First-principles data

Compound	Space group	System	Theory	Remark	Result
Rh(CH₂CHCH₂)₂I···SiH₂ICH₂CHCH₂ product complex formed by gas-phase ligand exchange between Rh(CH₂CHCH₂)₃ and SiH₂I₂	-	singlet	ωB97X-D3(BJ)	-	entropy change from the isolated reactants at 298 K and 1 bar -174.5 J/(mol K); Σq_Hirshfeld (atoms of reactant 1) 0.29 e
HfSiO4	I41/amd	interstitial H, charge +1, C1 symmetry, local vibrational mode: the 2nd highest of 4, a bend or wag of H across its bond to O	DFT-r2SCAN	-	wave number within the harmonic approximation 1250 1/cm; ω_harm (¹⁶O→¹⁸O, one O at 1.00 Å from defect H) 1247 1/cm
(Mg, Sn)-codoped w-AlN with Mg on 12.5% and Sn on 12.5% of cation sites	-	stress-free, one quasi-random Al36Mg6Sn6N48 cell	DFT-PBEsol	the same calculation in r2SCAN+rVV10 missed its lab check	ε∞ perpendicular to c 5.01; electronic dielectric constant along [0001] 5.33
bare Co(0001)	-	ordered monolayer of the phosphonic acid C4H11O3P (R-PO(OH)2 → RPO3* + H2, R = butyl), 3.17 molecules per nm², 1 per cell	rev-vdW-DF2	this kind of calculation missed its lab check; such tilts were far too large	chain tilt with respect to the substrate normal 81 °
a (110) superlattice of perovskite SrTiO3 and SrHfO3	-	1 and 1 cation planes in turn, stress-free, space group P21, pseudocubic axes a ≤ b	r2SCAN+rVV10	not checked against measurements	a-axis length 3.977 Å; cell length b 3.981 Å; cell parameter along the c axis 4.045 Å; formula-unit volume 64.05 Å^3; average bond angle at the anions bridging octahedra 163.0 °; greatest deviation of any interaxial angle from 90° 0.2 °
w-AlN:Lu with Lu at 8.33% of cation sites	-	(0001) film at +2% biaxial strain, one quasi-random Al44Lu4N48 cell	DFT-r2SCAN	the same calculation in r2SCAN+rVV10 missed its lab check	square of the thickness-mode electromechanical coupling factor kt 14.3 %
monoclinic HfO2	P21/c	As on O's site, on the O site with 3 Hf neighbours at a mean 2.08 Å, net spin 0 μB at charge +1 and 1 μB at charge 0	DFT-HSE06	it has rearranged away from the named sites; one charge is never the lowest (negative U); such energies were too low in their lab check	vertical luminescence energy for conduction-band electron capture, initial defect charge +1 0.34 eV; vertical optical ionization energy, electron to the conduction band, initial charge state 0 3.79 eV
neutral Ru atom interacting with a neutral Cd atom in vacuum	-	lowest electronic state found, relative to the separate atoms	scalar-relativistic r2SCAN	not checked against measurements	interatomic potential energy U(r) at r = 2.4 Å -0.336 eV; interatomic potential energy U(r) at r = 2.6 Å -0.596 eV